First-principles data

Calculations on VFeNiPt [I-4m2] with r2SCAN meta-GGA yield a mean imaginary part of the interband dielectric function from 800 to 2500 nm of 39.
With r2SCAN meta-GGA, we obtain for Ba2AgAl3 [Cm] a mean imaginary part of the interband dielectric function from 800 to 2500 nm of 26.
Calculations on Ba2PdCuBi2 [P-6m2] with r2SCAN+rVV10 yield a mean imaginary part of the interband dielectric function from 800 to 2500 nm of 10.
With r2SCAN meta-GGA, we obtain for Ta3WRu2 [P4/mmm] a mean imaginary part of the interband dielectric function from 800 to 2500 nm of 38.
With r2SCAN meta-GGA, we obtain for Ca3Pd2Au9 [Immm] a mean imaginary part of the interband dielectric function from 800 to 2500 nm of 33.
Calculations on LaCoRuSi2 [I-4m2] with r2SCAN meta-GGA yield a mean imaginary part of the interband dielectric function from 800 to 2500 nm of 23.
With r2SCAN meta-GGA, we obtain for Sc2HfNi3 [Cmmm] a mean imaginary part of the interband dielectric function from 800 to 2500 nm of 21.
With r2SCAN meta-GGA, we obtain for GdZrAu2Ga2 [P-6m2] a mean imaginary part of the interband dielectric function from 800 to 2500 nm of 17.
Calculations on Sc3ZrSn2C2 [P3m1] with r2SCAN meta-GGA yield a mean imaginary part of the interband dielectric function from 800 to 2500 nm of 22.
Calculations on Sr3IrGe3 [Cmcm] with r2SCAN meta-GGA yield a mean imaginary part of the interband dielectric function from 800 to 2500 nm of 14.
Calculations on Ag6Au [R-3m] with r2SCAN meta-GGA yield a mean imaginary part of the interband dielectric function from 800 to 2500 nm of 11.
With r2SCAN+rVV10, we obtain for La3RuBi [P63/mmc] a mean imaginary part of the interband dielectric function from 800 to 2500 nm of 24.